Q: What does r²SCAN give for lanthanum aluminum tin sulfide (LaAlSnS4) in #4?
A: The formation energy is -1.5 eV/atom.

Task: estimate the r2SCAN+rVV10 result for cesium palladium platinum selenide (CsPdPtSe3) in #12.
Answer: formation energy -0.8 eV/atom

Q: What does r²SCAN give for ScB2C2 in #26?
A: The formation energy is -0.4 eV/atom.

Q: What does PBEsol give for LaIn2 in Imma?
A: The formation energy is -0.6 eV/atom.